r2SCAN run on SrCa2Y (space group P4/mmm) finished: minimum calcium–yttrium bond distance d_min = 3.72 angstrom, closest Sr–Sr contact distance = 3.97 angstrom
r2SCAN run on LaAg4Si2 (space group Cmmm) finished: closest Si–Si contact distance = 2.36 angstrom, minimum silver–silicon bond distance d_min = 2.59 angstrom, minimum lanthanum–silicon bond distance d_min = 3.26 angstrom
r2SCAN run on PbBi3O7 (space group C2221) finished: minimum lead–oxygen bond distance d_min = 2.14 angstrom, minimum bismuth–oxygen bond distance d_min = 2.20 angstrom
r2SCAN run on LaZr2Fe9 (space group R-3m) finished: closest Fe–Fe contact distance = 2.47 angstrom, minimum zirconium–iron bond distance d_min = 2.90 angstrom, minimum lanthanum–iron bond distance d_min = 2.93 angstrom
r2SCAN run on Co2Zn2Ge (space group P-3m1) finished: minimum cobalt–germanium bond distance d_min = 2.36 angstrom, minimum cobalt–zinc bond distance d_min = 2.49 angstrom
r2SCAN run on Y2ZrGe2 (space group P4/mbm) finished: closest Ge–Ge contact distance = 2.61 angstrom, minimum zirconium–germanium bond distance d_min = 2.92 angstrom, minimum yttrium–germanium bond distance d_min = 2.96 angstrom
r2SCAN+rVV10 run on Cs2SbBr5 (space group I4mm) finished: minimum antimony–bromine bond distance d_min = 2.53 angstrom, minimum cesium–bromine bond distance d_min = 3.73 angstrom
r2SCAN+U+rVV10 run on Rb2WBr2F4 (space group I4/mmm) finished: minimum tungsten–fluorine bond distance d_min = 1.95 angstrom, minimum tungsten–bromine bond distance d_min = 2.58 angstrom, minimum rubidium–fluorine bond distance d_min = 3.30 angstrom
r2SCAN run on Ca2Mg3Au9 (space group C222) finished: minimum magnesium–gold bond distance d_min = 2.74 angstrom, closest Mg–Mg contact distance = 2.74 angstrom, closest Au–Au contact distance = 2.81 angstrom, minimum calcium–gold bond distance d_min = 2.99 angstrom
r2SCAN run on Sr4MgIn (space group C2/c) finished: minimum strontium–indium bond distance d_min = 3.40 angstrom, minimum strontium–magnesium bond distance d_min = 3.48 angstrom
r2SCAN run on CeRhSe3 (space group Pnma) finished: minimum rhodium–selenium bond distance d_min = 2.47 angstrom, minimum cerium–selenium bond distance d_min = 3.06 angstrom
r2SCAN+U run on NaMn2Al5O12 (space group Pbam) finished: minimum aluminum–oxygen bond distance d_min = 1.72 angstrom, minimum manganese–oxygen bond distance d_min = 1.80 angstrom, minimum sodium–oxygen bond distance d_min = 2.40 angstrom
r2SCAN+rVV10 run on C20H14BrClN2O2 (space group P-1) finished: minimum hydrogen–nitrogen bond distance d_min = 1.01 angstrom, minimum hydrogen–oxygen bond distance d_min = 1.01 angstrom, minimum carbon–hydrogen bond distance d_min = 1.08 angstrom, minimum carbon–oxygen bond distance d_min = 1.22 angstrom, minimum carbon–nitrogen bond distance d_min = 1.30 angstrom, closest C–C contact distance = 1.38 angstrom
r2SCAN run on MgSnP14 (space group Pnma) finished: closest P–P contact distance = 2.18 angstrom, minimum magnesium–phosphorus bond distance d_min = 2.58 angstrom, minimum tin–phosphorus bond distance d_min = 2.68 angstrom
r2SCAN run on Cs4Rb3AgF8 (space group C2/m) finished: minimum silver–fluorine bond distance d_min = 2.54 angstrom, minimum rubidium–fluorine bond distance d_min = 2.78 angstrom, minimum cesium–fluorine bond distance d_min = 2.87 angstrom
r2SCAN run on La2MgRhO6 (space group P-1) finished: minimum rhodium–oxygen bond distance d_min = 1.97 angstrom, minimum magnesium–oxygen bond distance d_min = 2.03 angstrom, minimum lanthanum–oxygen bond distance d_min = 2.39 angstrom
r2SCAN run on Sr3Ga2Si4 (space group C2/m) finished: minimum gallium–silicon bond distance d_min = 2.46 angstrom, closest Si–Si contact distance = 2.48 angstrom, minimum strontium–silicon bond distance d_min = 3.08 angstrom
r2SCAN run on delafossite AgScO2 finished: minimum silver–oxygen bond distance d_min = 2.08 angstrom, minimum scandium–oxygen bond distance d_min = 2.11 angstrom
r2SCAN run on Ti6Ni5Rh (space group C2/m) finished: minimum titanium–nickel bond distance d_min = 2.50 angstrom, minimum titanium–rhodium bond distance d_min = 2.63 angstrom
r2SCAN run on Na2SiTeO6 (space group R3) finished: minimum silicon–oxygen bond distance d_min = 1.79 angstrom, minimum tellurium–oxygen bond distance d_min = 1.92 angstrom, minimum sodium–oxygen bond distance d_min = 2.26 angstrom
r2SCAN+rVV10 run on Sc4HfSb5 (space group Immm) finished: minimum hafnium–antimony bond distance d_min = 2.90 angstrom, minimum scandium–antimony bond distance d_min = 2.91 angstrom
r2SCAN run on PtZn5 (space group Cmmm) finished: closest Zn–Zn contact distance = 2.68 angstrom, minimum platinum–zinc bond distance d_min = 2.69 angstrom
r2SCAN+rVV10 run on Ba4SiAt4 (space group C2/m) finished: minimum barium–silicon bond distance d_min = 3.21 angstrom, minimum barium–astatine bond distance d_min = 3.59 angstrom
r2SCAN run on Hf2RhGe2 (space group C2/m) finished: minimum rhodium–germanium bond distance d_min = 2.40 angstrom, minimum hafnium–germanium bond distance d_min = 2.72 angstrom